Simulation summary

crystal & space group & functional & remark & result \\
\hline
LiY₂Ga₃ & #156 & DFT (PBEsol) & - & phonon-limited resistivity at 300 K along the best direction 32.04 μΩ cm; ratio of the highest to the lowest resistivity by direction 4.01; phonon-limited resistivity at 77 K by Ziman's formula 7.10 μΩ cm; rise of the phonon-limited resistivity with temperature at 300 K 0.36 % per K; Drude lifetime of the electrons at 300 K 19.6 fs; plasma energy in PBEsol 2.42 eV \\
PbP & P-3m1 & DFT-LDA & - & volume 27.3 Å³/atom \\
Li₂PdF₄ & #2 & vdW-DF-cx & - & magnetic moment 0.00 μB/atom \\
NaBaLaCl6 & P3 & r2SCAN meta-GGA & - & electronic permittivity 3.25 \\
Zr₅Ti₃Ge₄O₂₄ & #5 & r2SCAN, static, by perturbation theory & - & powder-averaged static d 3.60 pm/V; largest static d for like polarisations 5.44 pm/V \\
Sm3SbO7 & Amm2 & r2SCAN meta-GGA & 4f moments left out & magnetic moment 0.00 μB/atom \\
MgNi2O4 & P2/m & r2SCAN meta-GGA & - & largest atomic moment 1.65 μB; magnetisation 0.00 T; lead of parallel spins over the best other order -9 meV per magnetic atom \\
RbAs₂F₇ & #5 & r2SCAN meta-GGA & - & density 3.69 g/cm³; energy above competing phases -2 meV/atom; cohesive energy 3.73 eV/atom \\